Calculated properties

Within rVV10, SnPtS4 (P3m1) is found to have an average electron effective mass of 0.55 m0.
scandium(III) sulfide (C2/m) (+0.5% axial strain in the [010] direction) was studied in SevenNet-0+D3(BJ) (machine-learned potential), where its total energy per atom referenced to zero strain equals 0.151 meV/atom and its longitudinal stress in uniaxial tension (+) or compression (−) equals 0.473 GPa.
Within r²SCAN, GaAl3N4 (P-43m) is found to have a direction-averaged hole mass mh (harmonic mean) of 0.644 m0.
Within PBE+D3(BJ), WMoS3Te (P3m1) (+1.6% biaxial strain in the (0001) plane) is found to have a volume per atom of 19.4 A^3/atom.